{"formula": "ZrSc₂N₃ (0 1 1)", "sg": "Immm, no. 71", "case": "terminated by half a layer of Zr over N", "xc": "r2SCAN meta-GGA", "surface formation energy [J/m^2]": 2.68}
{"formula": "CuLa₃SiS₇", "sg": "P6₃, no. 173", "case": "praseodymium incorporated on the lanthanum sublattice, in the growth limit that most favours this defect", "xc": "r²SCAN with HSE06 band edges", "E_f(q = 0, E_F = E_VBM) [eV]": 0.00}
{"formula": "zircon-type hafnium orthosilicate", "case": "Bᵢ migration, triply positive", "xc": "RPA+ on r²SCAN's orbitals", "remark": "this method missed its lab check", "E_m along [0 0 1] [eV]": 0.60}
{"formula": "AlAg₂BSe₄", "sg": "I-4, no. 82", "case": "aluminum vacancy", "xc": "HSE06 hybrid DFT", "(2+/+) level relative to the valence band maximum [eV]": 0.36, "(2+/+) level's depth below the conduction band minimum [eV]": 2.00, "(+/−) level relative to the valence band maximum [eV]": 0.66, "(+/−) level's depth below the conduction band minimum [eV]": 1.71, "(−/2−) level relative to the valence band maximum [eV]": 0.93, "(−/2−) level's depth below the conduction band minimum [eV]": 1.44}
{"formula": "Rb2ThF6", "sg": "P-62m", "case": "Ba on Rb's site, in the growth that favours it most", "xc": "r²SCAN with HSE06 band edges", "remark": "further charges may be stable", "E_f(q = +1, E_F = E_VBM) [eV]": -7.05, "E_f(q = 0, E_F = E_VBM) [eV]": -0.04}
{"formula": "UBa₂Na₂O₂S₄", "sg": "P-1, no. 2", "case": "nitrogen incorporated on the oxygen sublattice", "xc": "r²SCAN with HSE06 band edges", "remark": "further charges may be stable", "emission FWHM at 300 K for electron capture in charge state 0 [eV]": 0.40}
{"formula": "CdAg₂GeTeSe₃ (1 1 1)", "sg": "Cm, no. 8", "case": "terminated by Ag over Se and Cd, from the bulk band edges", "xc": "HSE06 hybrid DFT", "valence band maximum below the vacuum level [eV]": 5.63}
{"formula": "ZrSi₂O₆", "sg": "C2/c, no. 15", "case": "aluminum incorporated on the zirconium sublattice", "xc": "DD-RSH-CAM", "(2+/+) level relative to the valence band maximum [eV]": 1.15, "(2+/+) level's depth below the conduction band minimum [eV]": 8.03, "(+/0) level relative to the valence band maximum [eV]": 1.84, "(+/0) level's depth below the conduction band minimum [eV]": 7.33, "(0/−) level relative to the valence band maximum [eV]": 2.80, "(0/−) level's depth below the conduction band minimum [eV]": 6.38}